At the GGA-PBEsol level, rhombohedral InAlPBi (space group R3m, no. 160) ((0001) plane strained biaxially by -4.5%, remaining dimensions unchanged) shows a mean distance to the closest neighbouring atom of 2.444 angstrom, a minimum distance from P to its nearest neighbors of 2.322 angstrom and a longest P–X distance (X = first-shell neighbor) of 2.519 angstrom.

According to GGA-PBEsol, trigonal Cu$_2$GaScO$_4$ (space group P$\bar{3}$m1, no. 164) (+1.8% [11$\bar{2}$0]/[0001] shear strain) has a mean distance to the closest neighbouring atom of 1.884 angstrom, a minimum distance from O to its nearest neighbors of 1.820 angstrom and a longest O–X distance (X = first-shell neighbor) of 2.034 angstrom.

According to DFT-LDA, monoclinic ZrTiO$_4$ (space group P2$_1$, no. 4) (under uniaxial strain of +3% in the [010] direction, other dimensions fixed) has a mean distance to the closest neighbouring atom of 1.992 angstrom, a minimum distance from Zr to its nearest neighbors of 2.041 angstrom and a longest Zr–X distance (X = first-shell neighbor) of 2.223 angstrom.

According to GGA-PBE, MgZr2TiBi2 (space group Immm) (+2% biaxial strain in the (001) plane, other dimensions held) has a mean distance to the closest neighbouring atom of 3.034 angstrom, a minimum distance from Ti to its nearest neighbors of 3.109 angstrom and a longest Ti–X distance (X = first-shell neighbor) of 3.132 angstrom.

At the GGA-PBEsol level, Nb2MoN3 (space group P-6m2) (on the lattice of W2MoN3) shows a mean distance to the closest neighbouring atom of 2.173 angstrom and a mean Nb-site bond distance (CN = 6) of 2.193 angstrom.

At the GGA-PBEsol level, a sheet of NiO8Cl2 (-0.5% biaxial strain in its plane) shows a mean distance to the closest neighbouring atom of 1.510 angstrom, a thickness t measured between outermost atomic centres of 6.333 angstrom, a minimum distance from Ni to its nearest neighbors of 2.027 angstrom and a longest Ni–X distance (X = first-shell neighbor) of 2.027 angstrom.

At the GGA-PBEsol level, a nanosheet of HfMoS$_4$ (ε$_{biax}$ = +1.5% in plane) shows a mean distance to the closest neighbouring atom of 2.444 angstrom, a thickness t measured between outermost atomic centres of 3.119 angstrom, a minimum distance from Hf to its nearest neighbors of 2.507 angstrom and a longest Hf–X distance (X = first-shell neighbor) of 2.580 angstrom.

At the GGA-PBEsol level, perovskite RbMnF$_3$ (same cell size and shape as RbVF$_3$) shows a mean distance to the closest neighbouring atom of 2.239 angstrom and a mean Mn-site bond distance (CN = 6) of 2.068 angstrom.

According to GGA-PBE, tetragonal AgAl$_2$S$_4$ (space group I4/mmm, no. 139) (same cell size and shape as AgIn$_2$S$_4$) has a mean distance to the closest neighbouring atom of 2.281 angstrom and an average distance from the Al site to its first coordination shell of 2.133 angstrom.

At the GGA-PBEsol level, RbAlO2 (space group Fd-3m) (on the lattice of CsAlO2) shows a mean distance to the closest neighbouring atom of 2.160 angstrom and a mean Rb-site bond distance (CN = 20) of 3.426 angstrom.

According to GGA-PBEsol, Sc4GaN5 (space group R-3m) (on the lattice of Sc4InN5) has a mean distance to the closest neighbouring atom of 2.245 angstrom and a mean Ga-site bond distance (CN = 6) of 2.206 angstrom.

According to GGA-PBEsol, trigonal ScInGa$_2$O$_6$ (space group P$\bar{3}$m1, no. 164) ((0001) plane strained biaxially by +2%, remaining dimensions unchanged) has a mean distance to the closest neighbouring atom of 2.005 angstrom, a minimum distance from O to its nearest neighbors of 1.950 angstrom and a longest O–X distance (X = first-shell neighbor) of 2.217 angstrom.

According to GGA-PBEsol, orthorhombic WNbCN (space group Pmm2, no. 25) (same cell size and shape as TaNbCN) has a mean distance to the closest neighbouring atom of 2.210 angstrom and a mean W-site bond distance (CN = 6) of 2.213 angstrom.

At the GGA-PBEsol level, monoclinic KFeSe$_2$ (space group C2/c, no. 15) ((001) plane strained biaxially by +1.5%, remaining dimensions unchanged) shows a mean distance to the closest neighbouring atom of 2.569 angstrom, a minimum distance from Se to its nearest neighbors of 2.312 angstrom and a longest Se–X distance (X = first-shell neighbor) of 2.321 angstrom.

According to GGA-PBE, a nanosheet of NbSn$_3$S$_4$Se$_4$ has a mean distance to the closest neighbouring atom of 2.584 angstrom, a thickness t measured between outermost atomic centres of 3.404 angstrom, a cell length a of 3.710 angstrom, a unit-cell parameter b of 13.24 angstrom and a mean Nb-site bond distance (CN = 6) of 2.567 angstrom.

At the r2SCAN meta-GGA level, a nanosheet of SnSiSSe$_3$ (same cell size and shape as SnGeSSe$_3$) shows a mean distance to the closest neighbouring atom of 2.496 angstrom, a thickness t measured between outermost atomic centres of 3.040 angstrom and a mean Si-site bond distance (CN = 6) of 2.488 angstrom.

According to GGA-PBE, beta-LiGaO$_2$ ((010) plane strained biaxially by +1%, remaining dimensions unchanged) has a mean distance to the closest neighbouring atom of 1.909 angstrom, a minimum distance from Li to its nearest neighbors of 2.000 angstrom and a longest Li–X distance (X = first-shell neighbor) of 2.033 angstrom.

At the GGA-PBE level, tetragonal GeGa$_2$S$_4$ (space group I$\bar{4}$m2, no. 119) (same cell size and shape as GeSb$_2$S$_4$) shows a mean distance to the closest neighbouring atom of 2.420 angstrom and a mean Ga-site bond distance (CN = 6) of 2.634 angstrom.

According to GGA-PBE, monoclinic Si$_2$GeN$_4$ (space group P2$_1$/m, no. 11) (+3.6% [100]/[010] shear strain) has a mean distance to the closest neighbouring atom of 1.757 angstrom, a minimum distance from N to its nearest neighbors of 1.741 angstrom and a longest N–X distance (X = first-shell neighbor) of 1.866 angstrom.

According to r²SCAN+D3(BJ), trigonal TiZrS$_4$ (space group P$\bar{3}$m1, no. 164) ((0001) plane strained biaxially by +2.4%, remaining dimensions unchanged) has a mean distance to the closest neighbouring atom of 2.515 angstrom, a minimum distance from Zr to its nearest neighbors of 2.556 angstrom and a longest Zr–X distance (X = first-shell neighbor) of 2.556 angstrom.

At the rev-vdW-DF2 level, Cu2SeBr2 (space group Pmmm) (on the lattice of Cu2SBr2) shows a mean distance to the closest neighbouring atom of 2.357 angstrom and a mean Se-site bond distance (CN = 4) of 2.381 angstrom.

At the PBE+D3(BJ) level, rhombohedral Ga$_2$SeS (space group R3m, no. 160) (+2.25% [1$\bar{1}$00]/[0001] shear strain) shows a mean distance to the closest neighbouring atom of 2.408 angstrom, a minimum distance from S to its nearest neighbors of 2.370 angstrom and a longest S–X distance (X = first-shell neighbor) of 2.372 angstrom.

At the r2SCAN meta-GGA level, Ta2VTiSi4 (space group Pmm2) (+2.25% shear strain between [010] and [001]) shows a mean distance to the closest neighbouring atom of 2.573 angstrom, a minimum distance from V to its nearest neighbors of 2.534 angstrom and a longest V–X distance (X = first-shell neighbor) of 3.061 angstrom.

At the rev-vdW-DF2 level, rhombohedral PbGeP$_2$ (space group R3m, no. 160) (same cell size and shape as PbGeAs$_2$) shows a mean distance to the closest neighbouring atom of 2.462 angstrom and an average distance from the P site to its first coordination shell of 2.460 angstrom.

According to GGA-PBE, a nanosheet of InSbSeTe$_2$ has a mean distance to the closest neighbouring atom of 2.885 angstrom, a thickness t measured between outermost atomic centres of 6.936 angstrom, a cell length a of 4.195 angstrom, a unit-cell parameter b of 7.352 angstrom and a mean In-site bond distance (CN = 6) of 2.930 angstrom.

At the GGA-PBEsol level, Ti2PbCN2 (space group P3m1) (on the lattice of Ti2SnCN2) shows a mean distance to the closest neighbouring atom of 2.113 angstrom and a mean Pb-site bond distance (CN = 6) of 2.476 angstrom.

At the GGA-PBEsol level, tetragonal Sr$_2$TiSnO$_6$ (space group I4/m, no. 87) (under uniaxial strain of +1.5% in the [001] direction, other dimensions fixed) shows a mean distance to the closest neighbouring atom of 2.102 angstrom, a minimum distance from Ti to its nearest neighbors of 1.954 angstrom and a longest Ti–X distance (X = first-shell neighbor) of 1.989 angstrom.

At the GGA-PBE level, monoclinic LaTaO$_4$ (space group P2/c, no. 13) (same cell size and shape as YTaO$_4$) shows a mean distance to the closest neighbouring atom of 1.979 angstrom and a mean La-site bond distance (CN = 8) of 2.414 angstrom.

At the GGA-PBE level, CaTe (space group Fm-3m) (on the lattice of PbTe) shows a mean distance to the closest neighbouring atom of 3.277 angstrom and a mean Ca-site bond distance (CN = 6) of 3.277 angstrom.

At the GGA-PBE level, a nanosheet of SnBiSbTe$_4$ (uniaxial strain ε$_{yy}$ = +2%, y in-plane and ⊥ shortest lattice vector) shows a mean distance to the closest neighbouring atom of 3.108 angstrom, a thickness t measured between outermost atomic centres of 11.14 angstrom, a minimum distance from Bi to its nearest neighbors of 3.077 angstrom, a longest Bi–X distance (X = first-shell neighbor) of 3.301 angstrom and an in-plane lateral strain of -0.443 %.

According to GGA-PBE, tetragonal TiTaRu$_2$ (space group P4/mmm, no. 123) (same cell size and shape as TiWRu$_2$) has a mean distance to the closest neighbouring atom of 2.656 angstrom and a mean Ta-site bond distance (CN = 14) of 2.895 angstrom.

At the GGA-PBEsol level, trigonal Ga$_2$CS (space group P3m1, no. 156) ((10$\bar{1}$0)-plane biaxial strain: +3.6%) (remark: doubtful) shows a mean distance to the closest neighbouring atom of 2.101 angstrom, a minimum distance from Ga to its nearest neighbors of 1.999 angstrom, a longest Ga–X distance (X = first-shell neighbor) of 2.081 angstrom and a strain component in the direction normal to (10$\bar{1}$0) of -1.545 %.